According to r2SCAN, orthorhombic sodium copper zirconium selenide NaCuZrSe3 in Pnma has a shortest Cu–Se distance of 2.42 Å, a shortest Zr–Se distance of 2.62 Å and a shortest Na–Se distance of 3.00 Å.
At the r2SCAN level, tetragonal La2ScAu4Al3 intermetallic in P-4m2 shows a shortest Au–Al distance of 2.50 Å, a shortest Sc–Au distance of 2.71 Å and a shortest La–Au distance of 3.38 Å.
At the r2SCAN level, orthorhombic calcium palladium arsenide CaPdAs2 in Cmcm shows a shortest As–As bond length of 2.45 Å, a shortest Pd–As distance of 2.51 Å and a shortest Ca–As distance of 2.97 Å.
According to r2SCAN, La2Zn3Al in Imm2 has a shortest Zn–Al distance of 2.52 Å, a shortest Zn–Zn bond length of 2.52 Å and a shortest La–Zn distance of 3.32 Å.
At the r2SCAN level, orthorhombic calcium rhodium silicide Ca2RhSi3 in Fmmm shows a shortest Rh–Si distance of 2.31 Å and a shortest Ca–Si distance of 3.16 Å.
At the r2SCAN level, orthorhombic AgAuIn2 intermetallic in Amm2 shows a shortest Ag–In distance of 2.82 Å and a shortest Au–In distance of 2.83 Å.
At the r2SCAN level, monoclinic La2Ir2In3 intermetallic in C2/m shows a shortest Ir–In distance of 2.77 Å and a shortest La–Ir distance of 3.11 Å.
According to r²SCAN+rVV10, monoclinic PbN2Br2 in C2/m has a shortest N–N bond length of 1.09 Å and a shortest Pb–Br distance of 3.04 Å.
At the r2SCAN level, trigonal hafnium zirconium carbide HfZrC in P3m1 shows a shortest Hf–C distance of 2.27 Å and a shortest Zr–C distance of 2.30 Å.
At the r2SCAN level, tetragonal strontium iridium carbide Sr2IrC in I-42d shows a shortest Ir–C distance of 1.93 Å and a shortest Sr–C distance of 2.79 Å.
According to r²SCAN+U, cubic strontium molybdenum oxide SrMo4O12 in Im-3m has a shortest Mo–O distance of 1.92 Å and a shortest Sr–O distance of 2.67 Å.
According to r²SCAN+rVV10, orthorhombic manganese tin telluride MnSn3Te4 in Cmmm has a shortest Mn–Te distance of 2.96 Å and a shortest Sn–Te distance of 3.10 Å.
At the r2SCAN level, monoclinic AcCuSeS in P2_1/c shows a shortest Cu–S distance of 2.33 Å, a shortest Cu–Se distance of 2.49 Å and a shortest Ac–S distance of 2.98 Å.
According to r2SCAN, cubic Sr2Ca6Pt intermetallic in Fm-3m has a shortest Ca–Pt distance of 2.82 Å and a shortest Sr–Ca distance of 4.05 Å.
According to r2SCAN, orthorhombic potassium platinum germanide KPt5Ge2 in Immm has a shortest Pt–Ge distance of 2.44 Å and a shortest K–Ge distance of 3.18 Å.
At the r²SCAN+rVV10 level, monoclinic rubidium potassium thallium bromide Rb2KTl3Br6 in C2/m shows a shortest K–Br distance of 3.26 Å, a shortest Tl–Br distance of 3.29 Å and a shortest Rb–Br distance of 3.37 Å.
According to r2SCAN, trigonal Y2Cu6Zn intermetallic in P-3m1 has a shortest Cu–Cu bond length of 2.45 Å, a shortest Cu–Zn distance of 2.54 Å and a shortest Y–Cu distance of 2.90 Å.
At the r²SCAN+U+rVV10 level, trigonal cesium rubidium manganese bromide Cs3RbMn2Br9 in P-3m1 shows a shortest Mn–Br distance of 2.55 Å, a shortest Rb–Br distance of 3.25 Å and a shortest Cs–Br distance of 3.74 Å.
At the r2SCAN level, rhombohedral La12YCo7 intermetallic in R-3 shows a shortest La–Co distance of 2.52 Å and a shortest Y–Co distance of 2.99 Å.
At the r2SCAN level, orthorhombic ScTi3Ga4 intermetallic in Pmma shows a shortest Ga–Ga bond length of 2.78 Å, a shortest Ti–Ga distance of 2.78 Å and a shortest Sc–Ga distance of 2.86 Å.
According to r²SCAN+U, cubic copper cobalt manganese oxide Cu2Co3MnO8 in P2_13 has a shortest Cu–O distance of 1.87 Å, a shortest Co–O distance of 1.89 Å and a shortest Mn–O distance of 1.91 Å.
According to r²SCAN+U, tetragonal chromium vanadium oxide CrV2O6 in P4_2/mnm has a shortest V–O distance of 1.85 Å and a shortest Cr–O distance of 1.96 Å.
At the r²SCAN+U level, Y2NiPdO6 in C2/m shows a shortest Ni–O distance of 1.99 Å, a shortest Pd–O distance of 1.99 Å and a shortest Y–O distance of 2.22 Å.
According to r2SCAN, orthorhombic Sr3Ga3Al2 intermetallic in Pnma has a shortest Ga–Al distance of 2.62 Å and a shortest Sr–Ga distance of 3.25 Å.
According to r²SCAN+rVV10, Rb2U3SnS8 in R3m has a shortest Sn–S distance of 2.61 Å, a shortest U–S distance of 2.63 Å and a shortest Rb–S distance of 3.16 Å.
According to r2SCAN, Bi3B6O14 in P1 has a shortest B–O distance of 1.34 Å and a shortest Bi–O distance of 2.16 Å.
At the r2SCAN level, Ti6ZnSb2 in P-62m shows a shortest Ti–Zn distance of 2.51 Å and a shortest Ti–Sb distance of 2.78 Å.
According to r2SCAN, orthorhombic calcium indium silicide Ca8In2Si in Immm has a shortest Ca–Si distance of 2.98 Å, a shortest Ca–In distance of 3.36 Å and a shortest Ca–Ca bond length of 3.39 Å.
According to r²SCAN+rVV10, Rb2Te5 in C2/m has a shortest Te–Te bond length of 2.79 Å and a shortest Rb–Te distance of 3.69 Å.
According to r²SCAN+rVV10, CuC5O2N2H3Br in Pmc21 has a shortest C–H distance of 1.07 Å, a shortest C–O distance of 1.26 Å, a shortest C–N distance of 1.33 Å, a shortest Cu–N distance of 2.10 Å and a shortest Cu–Br distance of 2.58 Å.
According to r2SCAN, La2Pd3Ga2 in Cmcm has a shortest Pd–Ga distance of 2.59 Å and a shortest La–Pd distance of 3.02 Å.
According to r²SCAN+U+rVV10, monoclinic cesium sodium cobalt iodide CsNaCoI4 in P2_1/m has a shortest Co–I distance of 2.58 Å, a shortest Na–I distance of 3.09 Å and a shortest Cs–I distance of 3.69 Å.